PbSiGe₆ (I4̄, no. 82), -0.75% biaxial strain in the (110) plane
functional: GFN1-xTB (tight binding)
atomic volume: 25.5 Å3/atom

Ge3Si4C3 (Cm), at 12 GPa
functional: GFN1-xTB (tight binding)
remark: doubtful: it relaxed to a cell whose proportions differ from the given one's by over 8%
atomic volume: 14.3 Å3/atom